Crystal	System	Method	Remark	Result
B1 MgO in which 1 Mg atoms are replaced by Zr and 2 more by Li, in 16 formula units	stress-free Cm structure, most stable atomic arrangement found	r²SCAN+rVV10	not checked against measurements	average Mg bond length 2.096 Å; d_min of Mg bonds 2.008 Å; Mg-site ECoN 5.9; greatest distance of any Mg atom from its ideal site 0.12 Å; average Li bond length 2.151 Å; d_min of Li bonds 2.033 Å
rock-salt MgO with 2 B on Mg sites and 1 Mg vacancy in a 16-formula-unit supercell	putative ground state (lowest found), stress-free, Fmm2	r²SCAN+rVV10	not checked against measurements	average Mg bond length 2.073 Å; d_min of Mg bonds 1.962 Å; Mg-site ECoN 5.5; greatest distance of any Mg atom from its ideal site 0.30 Å; average B bond length 1.396 Å; d_min of B bonds 1.382 Å